Crystal & System & Method & Remark & Binding energy (positive if bound) relative to interstitial F 3.2 Å into the amorphous SiO2 (Fermi level at the VBM of 4H-SiC) [eV] & Binding energy (positive if bound) relative to interstitial F 3.2 Å into the amorphous SiO2 (Fermi level at mid-gap of 4H-SiC) [eV] & Binding energy (positive if bound) relative to interstitial F 3.2 Å into the amorphous SiO2 (Fermi level at the CBM of 4H-SiC) [eV] \\
\hline
F-decorated V_O near the interface of SiO$_{2}$ on the polar faces of 4H-polytype SiC & 5.0 Å deep in amorphous SiO$_{2}$ measured from interface 1, SiO$_{2}$ on the (0001) Si face of 4H-SiC & HSE & one site in one model; not checked against measurements & 6.27 & 3.30 & 0.97 \\